Calculated properties

Calculations on a two-dimensional (2D) nanosheet of ZrS$_2$ (on the lattice of ZrSe2) with MACE-MPA-0 (machine-learned potential) (remark: without LO-TO splitting) yield a highest optical phonon frequency at Γ of 287 cm^-1. Calculations on GaBP$_2$ (space group P3m1) with PBEsol (remark: without LO-TO splitting) yield a highest optical phonon frequency at Γ of 707 cm^-1.